First-principles data

Within r²SCAN+SOC, Cu1 La2 Sn6 (Amm2) (remark: doubtful) is found to have a density of states within about 0.2 eV of the Fermi energy of 0.213 states/eV per atom.
Within DFT-PBEsol, a (010)-oriented strontium mononitride surface (C2/m) (d_slab = 9.3 Å) is found to have a density of states within about 0.2 eV of the Fermi energy of 0.513 states/eV per atom.
Within r²SCAN+D3(BJ), a 2D form of Te8 Ti3 V1 (R-3m) (number of layers: 1) is found to have a density of states within about 0.2 eV of the Fermi energy of 0.489 states/eV per atom, a spin polarisation near the Fermi level of 50.73 % and a highest spin magnetic moment among all atomic sites of 1.866 μ_B.
a (101)-oriented Sb1 Ti3 surface (I4/mcm) (d_slab = 9.3 Å) was studied in MS-PBEl, where its density of states within about 0.2 eV of the Fermi energy equals 1.005 states/eV per atom.
Within DFT-PBEsol, a (110)-oriented slab of ruthenium diboride (roughly 7 Å in thickness, outermost B sites occupied by C) is found to have a density of states within about 0.2 eV of the Fermi energy of 0.359 states/eV per atom.
A (11-20)-oriented slab of Al1 Co1 Rh2 (thickness: approx. 8 Å) was studied in DFT-PBEsol, where its density of states within about 0.2 eV of the Fermi energy equals 1.230 states/eV per atom, its spin polarisation near the Fermi level equals -13.95 % and its highest spin magnetic moment among all atomic sites equals 1.484 μ_B.
Within DFT (LDA), a 2D form of Nb2 Te6 Zr1 (C2/m) (number of layers: 1) (remark: doubtful: the cells may differ in a second way, such as a distortion that only some of them made, so their differences needn't come from the stated change) is found to have a density of states within about 0.2 eV of the Fermi energy of 0.748 states/eV per atom.
Within r²SCAN+D3(BJ)+SOC, the (11-20) surface of PtPd3 (P-6m2) (8.2 Å film) (remark: doubtful) is found to have a density of states within about 0.2 eV of the Fermi energy of 1.895 states/eV per atom.
Within DFT-PBEsol, a (110)-oriented Ge2 In4 Sr3 surface (C2/m) (d_slab = 12.9 Å) is found to have a density of states within about 0.2 eV of the Fermi energy of 0.271 states/eV per atom.
Within DFT-HSE06, a (100)-oriented Al1 Au2 La2 surface (P4/mbm) (d_slab = 11.8 Å) is found to have a density of states within about 0.2 eV of the Fermi energy of 0.553 states/eV per atom.
Within DFT-PBEsol, the (100) surface of TaCo4Ga3 (I4/mmm) (8.2 Å film) is found to have a density of states within about 0.2 eV of the Fermi energy of 0.600 states/eV per atom and a highest spin magnetic moment among all atomic sites of 0.000 μ_B.
Within DFT-PBEsol, Al1 Ge1 Ni1 (F-43m) is found to have a density of states within about 0.2 eV of the Fermi energy of 0.342 states/eV per atom and an average electron speed at the Fermi level of 8.937 10⁵ m/s.
a (11-20)-oriented C2 Hf4 Se1 Sn1 surface (P-6m2) (d_slab = 6.7 Å) was studied in DFT-r2SCAN, where its density of states within about 0.2 eV of the Fermi energy equals 0.508 states/eV per atom.
a (110)-oriented Hf1 Mo4 Ta5 surface (P4/mmm) (d_slab = 9.1 Å) was studied in DFT-r2SCAN, where its density of states within about 0.2 eV of the Fermi energy equals 0.769 states/eV per atom.
a (11-20)-oriented Ag1 Ba1 F6 surface (R-3m) (d_slab = 7.5 Å) was studied in v2-sregTM, where its density of states within about 0.2 eV of the Fermi energy equals 0.293 states/eV per atom.
Al2 Mg1 Pd1 Pt2 Zr3 (Amm2) was studied in BEEF-vdW, where its density of states within about 0.2 eV of the Fermi energy equals 0.579 states/eV per atom.
Within HSE06+D3(BJ), Hf2 S4 Te2 V1 (C2/m) (remark: doubtful) is found to have a density of states within about 0.2 eV of the Fermi energy of 0.191 states/eV per atom.
A (110)-oriented slab of Au1 Sn1 (thickness: approx. 15 Å) was studied in HLE17, where its density of states within about 0.2 eV of the Fermi energy equals 0.435 states/eV per atom.
Within DFT-HSE06, the (100) surface of CoTi2Ge2 (P4/mbm) (9.1 Å film) is found to have a density of states within about 0.2 eV of the Fermi energy of 0.342 states/eV per atom.
Hf6FeNi (I4/mmm) was studied in DFT-r2SCAN, where its density of states within about 0.2 eV of the Fermi energy equals 0.970 states/eV per atom.
Ba1 Cu2 Mg1 (P63/mmc) was studied in HSE12, where its density of states within about 0.2 eV of the Fermi energy equals 0.475 states/eV per atom.
Within DFT-HSE06, the (110) surface of MgWRh2 (P4/mmm) (10.1 Å film) is found to have a density of states within about 0.2 eV of the Fermi energy of 0.439 states/eV per atom.
Within DFT-HSE06, a (100)-oriented Ca1 Mg2 Zn9 surface (C2/m) (d_slab = 4.2 Å) (remark: doubtful) is found to have a density of states within about 0.2 eV of the Fermi energy of 0.376 states/eV per atom.
A (110) film of Pt8Pd (about 12 Å thick ({100} on the underlying cubic axes), with Ir for the outermost Pt) was studied in MS1, where its density of states within about 0.2 eV of the Fermi energy equals 1.452 states/eV per atom.